When an O vacancy near the interface of monoclinic HfO2(001) on amorphous SiO2 (3.4 Å into the monoclinic HfO2 from interface 1, at a site bonded to 3 Hf) is calculated with r²SCAN (remark: one site in one model; a metastable level in HSE06; the same calculation in HSE06 missed its lab check), the E(-1/-2) − Ev, m-HfO2 is 4.39 eV.